First-principles data

Formula & Space group & Case & Functional & Nearest-neighbor C-S distance (charge state +4) [angstrom] & off-center distance of the C dopant, charge state +4 [angstrom] & Nearest-neighbor C-S distance (charge state +3) [angstrom] & off-center distance of the C dopant, charge state +3 [angstrom] & Nearest-neighbor C-S distance (charge state +2) [angstrom] & off-center distance of the C dopant, charge state +2 [angstrom] \\
\hline
Zn4SeS3 & P-43m & C on Se's site, an ordered alloy & DD-RSH-CAM & 1.66 & 2.41 & 1.76 & 2.32 & 1.69 & 1.26 \\